DFT results

With r²SCAN+rVV10, we obtain for a surface Si atom (bonded to 2 Si, and to 2 O of the adsorbate; 0.7 Å above the adsorbate-free surface's top heavy atom) beside reacted H2O2 (split into 2 × OH (on Si)) on hydrogen-passivated Si(111) surface with one H per outermost Si atom (coverage 0.87 per nm²) (remark: other products may be lower) a bond length Si-Si of 2.38 Å, a shortest bond length Si-O (to the adsorbate) of 1.65 Å and a longest bond length Si-O (to the adsorbate) of 1.66 Å.